DFT results

Crystal; Symmetry; Theory; Enthalpy of formation [eV per atom]
K2CuO2; Ibam; r2SCAN; -1.1
SiF3; C2/m, no. 12; rev-vdW-DF2; -2.9